When sulfur replacing chlorine (SCl) in Rb₃Sb₂Cl₉ in No. 164 is calculated with r2SCAN+rVV10, against HSE06's band edges, the distance of the deepest charge transition level from the closer band edge is 0.59 eV, the donor energy level below the bottom of the conduction band is 2.40 eV and the acceptor ionization energy of the dopant is 0.59 eV.
When NaRh₂ZnAs in No. 139 is calculated with r2SCAN+rVV10, the mass density is 7.45 g/cm3, the cohesive energy is 4.01 eV per atom and the N(EF) is 0.52 per eV per atom.
We ran r²SCAN on MgNbN₂ in No. 141 and found that its net magnetic moment μ is 0.00 μB/atom.
We ran r²SCAN on ZrPtGe in No. 216 and found that its net magnetic moment μ is 0.00 μB/atom.
When a (11-20) slab of CuAlS₂ in No. 160 is calculated with r2SCAN+rVV10, the ionization potential (semilocal DFT) is 4.60 eV and the χ (semilocal DFT) is 4.27 eV.
When GdNiSb₂ in No. 129 is calculated with r²SCAN, the largest local moment is 7.10 Bohr magnetons, the spontaneous magnetization is 0.00 T, the absolute value of the spin polarization at EF is 0.0 % and the E(lowest non-FM order) − E(FM) is -10 meV per magnetic atom.
We ran r²SCAN on Si: silicon with 1 B and 3 O added, and 1 Si removed, in charge state −1, structure 70e300 and found that its ΔE vs. initial structure is -0.49 eV.
When Ge(CH3)2[N(CH3)2]2 (T = 120 °C) is calculated with B3LYP-D3(BJ) energies with OrbMol vibrations in transition-state theory, the log₁₀ of the selectivity S for oxide is 13.6.